Calculated properties

Q: What does r²SCAN give for an O atom (bonded to 1 In and 2 Ga; 2.60 Å from the defect) at interstitial H (charge -1; as a hydroxyl; nearest metals In at 2.4 Å, Zn at 2.5 Å, Ga at 2.6 Å, Zn at 2.9 Å and In at 3.0 Å) in InGaZnO₄ (amorphous) (remark: not checked against measurements; a learned potential made the glass; the structure isn't a minimum in HSE06; it may ionize in a larger cell; metals trap two of the electrons, and in HSE06 such forms are almost never as stable as charge +1; without the cell's charged background, about 0.2 eV higher per unit of positive charge; with the core hole its sign may differ)?
A: The initial-state O 1s binding-energy shift (relative to its element's mean in the defect-free film) is -0.11 eV and the initial-state O 1s binding-energy shift (relative to the same atom without the defect) is -0.11 eV.